Computed values

formula; space group; system; functional; remark; E_surf [J/m^2]
La3ZrO; Pm-3m; (211) surface; PBEsol; -; 1.2
Sr4Zn3Si5; P-6m2; (11-28) surface; r²SCAN; -; 0.8
TbCrTeO6; P-31c; (10-13) surface; r²SCAN+U; may be polar; 1.4
Y4BS3; Pm-3m; (100) surface; r²SCAN; -; 0.8
hexagonal ScRhGe(21-31); P-62m, no. 189; -; r²SCAN; -; 1.8
AlPO4; I-4; (100) surface; r²SCAN; -; 1.2
trigonal PrAl2Si2(0001); P-3m1, no. 164; -; r²SCAN; -; 0.9
Mg3HgTe4; R3m; (11-20) surface; r²SCAN+rVV10; -; 0.4
tetragonal Y5AuTe4(0 0 1); I4/m, no. 87; -; r²SCAN+rVV10; -; 0.7
orthorhombic LuPdP(2 1 0); Pnma, no. 62; -; r²SCAN+rVV10; -; 1.4
tetragonal Nb4CrSi3(3 2 1); I4/mcm, no. 140; no spin; PBEsol; -; 2.6
TaNi4Al3; R-3m; (01-15) surface, no spin; r²SCAN; -; 2.0
rhombohedral In3AsS3(01-11); R3m, no. 160; -; r²SCAN+rVV10; -; 0.4
tetragonal Tl2SeBr4(2 1 3); I4/mmm, no. 139; -; r²SCAN; -; 0.1
wurtzite TlAs(10-10); -; -; r²SCAN; -; 0.3
Zr3PdC; Cmcm; (001) surface; r²SCAN; -; 2.0
TiWB; Cmcm; (170) surface; r²SCAN; -; 3.3
Nd2Rh2Pd4B; P4/mmm; (201) surface; r²SCAN; -; 1.8
In4PbBi3; I4/mcm; (211) surface; r²SCAN+rVV10; -; 0.5
monoclinic Ca3RhC4(3 1 0); C2/m, no. 12; -; r²SCAN; -; 1.0
SrAlSiN3; P21; (101) surface; r²SCAN; -; 1.6
tetragonal Nb2Co(1 1 0); I4/mcm, no. 140; no spin; r²SCAN; -; 2.7
CsAsTe2; P21/c; (001) surface; r²SCAN+rVV10; -; 0.2
Li6Sr5; Cmmm; (131) surface; r²SCAN; -; 0.4
tetragonal AgCuCdSiTe4(1 0 2); I-4, no. 82; -; r²SCAN+rVV10; -; 0.5
tetragonal Pd5InP(1 0 0); P4/mmm, no. 123; -; r²SCAN; -; 1.5
HoSeF; Pnma; (301) surface; r²SCAN+rVV10; -; 0.9
fergusonite GdNbO4(0 1 0); -; -; r²SCAN; -; 0.8
monoclinic Cu2ZnSnTe2Se2(3 1 -2); C2, no. 5; -; r²SCAN+rVV10; -; 0.6
monoclinic Fe5B2(3 1 1); C2/c, no. 15; -; r²SCAN; -; 2.7
orthorhombic Y2Ge5(1 1 2); Pmmn, no. 59; -; r²SCAN; -; 0.8
monoclinic Hf2Ta2C3(2 0 1); C2/m, no. 12; -; r²SCAN; -; 2.6